Task: estimate the GGA-PBEsol result for La3Au3Sb2AsH3 in R3.
Answer: minimum optical phonon frequency ω_min at the Γ point (imaginary modes negative) 48.09 1/cm

Task: estimate the MACE-MPA-0 (machine-learned potential) result for ScMgAg2Au3 in C2.
Answer: minimum optical phonon frequency ω_min at the Γ point (imaginary modes negative) 12.61 1/cm